Compound	Symmetry	Functional	Result
Hf2NiRuSb2	I-42d	r²SCAN	stiffness matrix element C11 254 GPa; stiffness matrix element C12 96.0 GPa; stiffness matrix element C13 95.7 GPa; stiffness matrix element C33 251 GPa; stiffness matrix element C44 75.2 GPa; stiffness matrix element C66 74.8 GPa
BaSrCu2Se2F2	P4mm	r²SCAN	stiffness matrix element C11 120 GPa; stiffness matrix element C12 28.8 GPa; stiffness matrix element C13 48.2 GPa; stiffness matrix element C33 81.4 GPa; stiffness matrix element C44 11.6 GPa; stiffness matrix element C66 21.2 GPa
SmBS3	Pna21	r²SCAN	stiffness matrix element C11 84.6 GPa; stiffness matrix element C12 55.4 GPa; stiffness matrix element C13 48.8 GPa; stiffness matrix element C22 67.1 GPa; stiffness matrix element C23 44.5 GPa; stiffness matrix element C33 102 GPa
Zr2Ni2AlBi	I-42d, No. 122	r²SCAN	stiffness matrix element C11 241 GPa; stiffness matrix element C12 68.1 GPa; stiffness matrix element C13 65.2 GPa; stiffness matrix element C33 235 GPa; stiffness matrix element C44 67.9 GPa; stiffness matrix element C66 68.0 GPa
BaMnSnF6	P3	r2SCAN+U and HSE06	stiffness matrix element C11 88.8 GPa; stiffness matrix element C12 42.9 GPa; stiffness matrix element C13 34.8 GPa; stiffness matrix element C33 61.7 GPa; stiffness matrix element C44 25.2 GPa; stiffness matrix element C14 1.7 GPa
NiGaCrO4	P4122	r2SCAN+U and HSE06	stiffness matrix element C11 344 GPa; stiffness matrix element C12 137 GPa; stiffness matrix element C13 165 GPa; stiffness matrix element C33 311 GPa; stiffness matrix element C44 101 GPa; stiffness matrix element C66 75.1 GPa
MgGa2Te2Se2	C2, No. 5	r2SCAN+rVV10 and r2SCAN	stiffness matrix element C44 29.7 GPa; stiffness matrix element C55 14.9 GPa; stiffness matrix element C66 27.7 GPa; stiffness matrix element C15 -2.0 GPa; stiffness matrix element C25 -0.4 GPa; stiffness matrix element C35 1.5 GPa
Mg3Se2S	Cc, No. 9	r2SCAN+rVV10 and r2SCAN	stiffness matrix element C11 84.9 GPa; stiffness matrix element C12 41.8 GPa; stiffness matrix element C13 35.7 GPa; stiffness matrix element C22 84.8 GPa; stiffness matrix element C23 35.9 GPa; stiffness matrix element C33 90.5 GPa
AgAlCr4Se8	F-43m, No. 216	r2SCAN and HSE06	stiffness matrix element C11 107 GPa; stiffness matrix element C12 60.4 GPa; stiffness matrix element C44 36.8 GPa
B3AsO6	C2, No. 5	r²SCAN	stiffness matrix element C11 206 GPa; stiffness matrix element C12 80.0 GPa; stiffness matrix element C13 40.8 GPa; stiffness matrix element C22 58.9 GPa; stiffness matrix element C23 11.8 GPa; stiffness matrix element C33 153 GPa
YAgSe2	P2_12_12_1, No. 19	r²SCAN	stiffness matrix element C44 28.8 GPa; stiffness matrix element C55 27.7 GPa; stiffness matrix element C66 22.7 GPa
CaB5O7F3	Cmc2_1, No. 36	r²SCAN	stiffness matrix element C44 22.8 GPa; stiffness matrix element C55 95.1 GPa; stiffness matrix element C66 16.2 GPa